## first transition state in the aqueous cleavage of the Si-F bond of Si(OSiH3)3-F (a cluster model of fluorinated SiO2) by H3PO4, 3 further explicit waters, etchant at 1 mol/L, associative path; at this point: Si-O forms
ωB97M-V/SMD//B3LYP-D4 results
Si-F WBO (bond to leaving group): 0.55
IAO-derived charge of the silicon center: 1.93 e
leaving F atom charge (IAO): -0.60 e
bond order (Wiberg) of the nascent Si–O bond: 0.23

## intermediate in the aqueous cleavage of the Si-F bond of Si(SiH3)3-F (a cluster model of silicon after a halogen's etch) by OH⁻, 1 further explicit water, etchant at 1 mol/L, associative path; at this point: adduct
ωB97M-V/SMD//B3LYP-D4 results
Si-F WBO (bond to leaving group): 0.14
IAO-derived charge of the silicon center: 0.55 e
leaving F atom charge (IAO): -0.71 e
Wiberg index of the Si–O bond just formed: 0.64

## intermediate in the aqueous cleavage of the Si-F bond of Si(SiH3)3-F (a cluster model of silicon after a halogen's etch) by water (helped by HF), 3 further explicit waters, etchant at 1 mol/L, associative path; at this point: adduct
ωB97M-V/SMD//B3LYP-D4 results
Si-F WBO (bond to leaving group): 0.45
IAO-derived charge of the silicon center: 0.49 e
leaving F atom charge (IAO): -0.59 e
Wiberg index of the Si–O bond just formed: 0.20

## the intermediate in the aqueous cleavage of the Si-F bond of Si(SiH3)3-F (a cluster model of silicon after a halogen's etch) by H3PO4, 3 further explicit waters, etchant at 1 mol/L, associative path; at this point: adduct
ωB97M-V/SMD//B3LYP-D4 results
Si-F WBO (bond to leaving group): 0.49
IAO-derived charge of the silicon center: 0.51 e
leaving F atom charge (IAO): -0.61 e
Wiberg index of the Si–O bond just formed: 0.15